DFT results

Calculations on the (100) surface plane of TiTa$_{2}$W$_{2}$Mo$_{4}$ intermetallic (C2/m) (19.2 Å thick film) with vdW-DF yield a calculated energy band gap of 0.0 eV.
With DFT-PBEsol, we obtain for a neutral Ta-on-Rh antisite (Ta$_\text{Rh}$) in TaRu$_{2}$Rh intermetallic (P4/mmm) (32 atoms per supercell) a density of states within about 0.4 eV of the Fermi energy of 0.909 states/eV per atom.
Calculations on the tungsten vanadium oxide WVO$_{4}$ (Pbcn) with DFT-r2SCAN (remark: not the ground state) yield a net spin moment of 0.5 Bohr magnetons per atom.
With MS-PBEl, we obtain for Pd2SeTeS2 (P1) (remark: doubtful: it includes the strain energy of another functional's geometry) a Pd$_{2}$SeS$_{3}$–Pd$_{2}$SeTe$_{3}$ mixing energy (P21 endmembers as reference) of 24.24 meV atom⁻¹.
Calculations on Ag$_{5}$Cu$_{4}$ intermetallic (I4/mmm) with r2SCAN+SOC (remark: doubtful: it includes the strain energy of another functional's geometry) yield a ΔH$_{f}$ of 0.0 eV per atom.
Calculations on a substitutional W impurity at the Zr site (W$_\text{Zr}$) in AlB2-type ZrB$_{2}$ (1-in-8 replacement) with HSEsol yield a density of states within about 0.4 eV of the Fermi energy of 0.141 states/eV per atom.
Calculations on the (311) surface plane of nickel silicide NiSi$_{2}$ (Fm$\bar{3}$m) (19.5 Å thick film) with r2SCAN+rVV10 yield a surface formation energy of 1.6 J m⁻².
With DFT-PBEsol, we obtain for a substitutional In impurity at the Ge site (In$_\text{Ge}$) (8-fold site) in strontium germanide Sr$_{5}$Ge$_{3}$ (I4/mcm) (1-in-12 replacement) (remark: doubtful: it relaxed to a cell whose proportions differ from the given one's by over 8%) a density of states within about 0.4 eV of the Fermi energy of 0.620 states/eV per atom.
Calculations on the (10$\bar{1}$0) surface plane of Ti$_{2}$Cu$_{3}$Al intermetallic (P6$_{3}$/mmc) (4.3 Å thick film) with DFT-HSE06 yield a calculated energy band gap of 0.0 eV.
With OFR2, we obtain for a substitutional In impurity at the Sc site (In$_\text{Sc}$) (12-fold site) in Sc$_{3}$AsTe (P2$_{1}$/m) (1-in-18 replacement) a density of states within about 0.4 eV of the Fermi energy of 0.740 states/eV per atom.
With DFT-r2SCAN, we obtain for the (11$\bar{2}$0) surface plane of scandium hafnium tin carbide Sc$_{3}$HfSn$_{2}$C$_{2}$ (P3m1) (5.0 Å thick film) a nearest-neighbor distance averaged over all atoms of 2.373 Å, an extent of the slab's atomic coordinates along the surface normal of 3.234 Å and a smallest interatomic separation of 2.110 Å.
With r2SCAN+rVV10, we obtain for the cesium nickel chloride Cs$_{2}$NiCl$_{5}$ (I4mm) a m$_{e}$* of 2.57 m₀.
Calculations on a neutral Bi-site vacancy (V$_\text{Bi}$) (site 2 of 2) in lithium silver bismuth selenide LiAgBi$_{2}$Se$_{4}$ (P2/m) (32-atom cell, chemical potentials of the pure elements) with DFT-HSE06 (remark: doubtful: it includes the strain energy of another functional's geometry) yield a formation enthalpy of 3.1 eV.
With HISS, we obtain for Co$_{6}$Ni$_{3}$Cu intermetallic (Amm2) (remark: doubtful: the cells may be in different spin or electronic states, so their differences needn't come from the stated change) a density of states within about 0.4 eV of the Fermi energy of 0.198 states/eV per atom, a spin polarisation of the electronic states near the Fermi level of -1.03 % and a highest spin moment of any atom of 2.194 Bohr magnetons.
Calculations on a neutral Mg-on-Si antisite (Mg$_\text{Si}$) in a sheet of SnMgSi$_{2}$O$_{6}$ (30-atom cell, chemical potentials of the pure elements) with revTPSS (remark: doubtful: it includes the strain energy of another functional's geometry) yield a formation enthalpy of 5.5 eV.
Calculations on Zn substituting for Cu in KNaCuAs (P21/m) (1 in 8) with DFT-PBEsol yield an energy of substitution of 0.4 eV.
With DFT-PBEsol, we obtain for the (010) surface of NiCu5 (Amm2) (6.3 Å film) a calculated energy band gap of 0.0 eV.
With r2SCAN+D3(BJ)-ATM, we obtain for ZnAg5Nb2S8 (C222) (far pair) a total spin magnetic moment of the cell of 2 Bohr magnetons and a highest spin moment of any atom of 0.293 Bohr magnetons.
With DFT (LDA), we obtain for a neutral S-on-Se antisite (S$_\text{Se}$) (site 4 of 4) in SnGe$_{2}$SSe$_{2}$ (P1) (36-atom cell, chemical potentials of the pure elements) (remark: doubtful: it includes the strain energy of another functional's geometry) a formation enthalpy of -0.2 eV.
Calculations on a (110)-oriented slab of ScPt$_{2}$In intermetallic (thickness ≈ 7 Å, Cd substituted for the outermost In) with optB86b-vdW yield a calculated energy band gap of 0.0 eV.
With PBEsol+U, we obtain for Fe substituting for Ge in Bi2Ge3O9 (P63/m) (1 in 6) a total spin magnetic moment of the cell of 4 Bohr magnetons and a highest spin moment of any atom of 3.584 Bohr magnetons.
Calculations on monoclinic CrNa₂ScSe₄ (P2/m) with DFT-HSE06 yield a calculated max. energy gap near E$_{F}$ of 1.273 eV, a calculated HOMO-LUMO energy gap ΔE$_{HL}$ of 1.273 eV and a highest spin moment of any atom of 3.191 Bohr magnetons.
Calculations on the zirconium tantalum tungsten carbide Zr$_{3}$Ta$_{2}$WC$_{6}$ (P1) with DFT-HSE06 yield a density of states within about 0.4 eV of the Fermi energy of 0.252 states/eV per atom.
With DFT-HSE06, we obtain for a neutral Te-site vacancy (V$_\text{Te}$) (site 5 of 8) in cadmium zinc telluride CdZnTe$_{2}$ (R3m) (48-atom cell, chemical potentials of the pure elements) (remark: doubtful: it includes the strain energy of another functional's geometry) a formation enthalpy of 2.4 eV.